Relaxed structures from a DFT study of an ordered monolayer of the thiol C18H38S (R-SH → RS* + H*, R = octadecyl, H* on a surface anion) on bare monoclinic HfO2(-111)

They can include metastable forms, forms that only their symmetry keeps from distorting, and reference structures, such as a clean host or a free molecule. Many lattices were held, and may come from another functional. Learned potentials proposed many of the starting structures, and made any amorphous part.

A slab (18 C, 38 H, 12 Hf, 24 O and 1 S atoms), relaxed in rev-vdW-DF2 with the first 12 atoms held:
93
Lattice="6.2653 3.6776 0 -5.6051 3.6776 0 0 0 54" pbc="T T F"
O -3.946 3.174 1
O 4.985 4.093 1.448
O -1.22 4.177 1.553
Hf -2.428 2.306 1.904
O 2.559 4.306 1.949
O 1.771 1.988 2.136
Hf 3.791 2.556 2.16
Hf 0.645 3.773 2.445
Hf -5.026 3.994 2.425
O 0.221 5.776 2.943
O -0.571 2.208 3.154
O -3.358 3.061 3.492
O 3.732 2.914 4.13
O 1.037 3.845 4.499
O 0.232 0.28 4.736
Hf -0.112 5.702 5.035
O -1.391 4.102 5.194
Hf -0.283 2.261 5.291
Hf -3.346 3.505 5.488
O -2.209 1.677 5.591
Hf 2.763 3.793 5.757
O 1.778 1.831 6.068
O 1.627 5.607 6.26
O 4.483 2.858 6.616
O -0.204 2.784 7.321
O -2.978 3.585 7.624
O 2.437 3.702 7.871
Hf 1.508 1.732 8.211
O 0.235 0.154 8.386
Hf 2.06 5.696 8.497
Hf 4.522 3.235 8.565
Hf -1.252 3.516 8.865
O 0.11 5.137 8.872
O -2.132 1.556 9.036
O -2.327 5.376 9.292
O 0.415 2.582 9.882
H 0.943 3.117 10.509
H -0.282 0.184 10.706
S -3.832 2.588 10.937
H 3.687 3.166 11.503
C 0.89 7.041 11.551
H -0.143 5.138 11.668
H 0.509 0.507 12.23
C -0.045 6.067 12.263
H 1.364 2.703 12.48
C 4.176 3.001 12.485
H 4.277 4.009 12.931
H -2.404 4.796 12.944
H 0.402 5.766 13.229
C 3.258 2.146 13.355
H -0.908 2.404 13.458
C 1.848 2.723 13.477
H 1.905 3.791 13.759
H 0.981 0.891 14.251
H -1.901 5.729 14.365
C 0.961 1.977 14.472
C -0.487 2.468 14.482
H 3.011 5.806 14.47
H -0.509 3.542 14.749
H 4.91 4.288 15.175
C -1.374 1.684 15.448
H 1.391 2.078 15.487
C -2.822 2.172 15.49
H 0.679 5.501 15.512
H -2.841 3.241 15.78
H 2.586 3.979 16.158
H -0.943 1.742 16.466
C 2.572 5.046 16.454
H -1.633 5.18 16.54
C 1.127 5.536 16.525
H 1.115 6.603 16.821
H 0.269 3.664 17.192
C 0.256 4.731 17.489
H 3.019 5.081 17.468
H 1.659 1.231 17.566
C -1.189 5.223 17.554
H 4.405 2.615 17.841
H -2.074 3.364 18.222
H -0.65 0.931 18.526
C -2.069 4.43 18.52
H 0.702 4.766 18.503
C 2.1 1.27 18.581
H 2.11 2.341 18.865
H -4.395 3.101 19.28
C -4.404 4.176 19.547
H -1.623 4.459 19.534
C -0.242 1.006 19.552
H -0.247 2.084 19.8
H -0.511 6.529 20.286
C 5.113 3.929 20.519
H 4.076 4.299 20.473
H -3.987 4.24 20.571
H 5.462 4.037 21.559
